First-principles data

* Ni diffusion along the Σ5 (001) twist grain boundary in fcc Cu: r2SCAN (remark: this method missed its lab check) E$_m$ of the Ni–vacancy complex on Cu sites, ∥ [310] 0.49 eV, E$_m$ of the Ni–vacancy complex on Cu sites, ∥ [$\bar{1}$30] 0.50 eV